{"compound": "KHCO3", "space_group": "#2", "method": "r2SCAN", "ΔH_f [eV atom⁻¹]": -1.65}
{"compound": "CsMnRuO6", "space_group": "#162", "method": "LDA", "remark": "doubtful: it includes the strain energy of another functional's geometry", "ΔH_f [eV atom⁻¹]": -1.67}
{"compound": "MgTiNi4", "space_group": "#216", "method": "SevenNet-l3i5 (machine-learned potential)", "incompressibility [GPa]": 180}
{"compound": "TaNbFe", "space_group": "Fmmm", "method": "r2SCAN", "mean atomic volume [Å3/atom]": 15.5}
{"compound": "W2S3Se", "space_group": "#160", "system": "-3.6% (0001) biaxial strain, out-of-plane dimension fixed", "method": "r²SCAN+D3(BJ)", "total energy per atom referenced to zero strain [meV per atom]": 48.45, "avg. in-plane stress (+ = tension) [GPa]": -12.51}
{"compound": "BaCoC2O6", "space_group": "#166", "system": "↑↓↑↓ spin stacking of (10-11) planes", "method": "r2SCAN", "mass density [g/cm^3]": 4.299, "average distance from each atom to its closest neighbor [angstrom]": 1.525}
{"compound": "Cu5AgNi2", "space_group": "#139", "method": "PBEsol", "remark": "without LO-TO splitting", "ω_max(Γ) [cm^-1]": 270}
{"compound": "MgAg2SnSe4", "space_group": "I-42m", "system": "-1.5% biaxial strain in the (110) plane", "method": "PBEsol", "total energy per atom referenced to zero strain [meV per atom]": 2.685, "avg. in-plane stress (+ = tension) [GPa]": -1.025}
{"compound": "NbMo3CN3", "space_group": "#156", "system": "+2.4% (0001) biaxial strain", "method": "MN12-L", "calculated E_gap [eV]": 0.00}
{"compound": "CaReF6", "space_group": "R-3", "system": "-1.6% uniaxial strain along [0001]", "method": "HSE06", "largest local magnetic moment (spin contribution) [Bohr magnetons]": 2.697, "median ħω of optical transitions [eV]": 13.59}
{"compound": "Nb16CuPt", "space_group": "#65", "method": "r2SCAN", "mean density of states in a window of roughly ±0.4 eV centred on E_F [states/eV per atom]": 0.941}
{"compound": "higher manganese silicide Mn4Si7", "system": "-0.8% [001] uniaxial strain", "method": "r2SCAN", "strain averaged over the two transverse directions [%]": 0.159}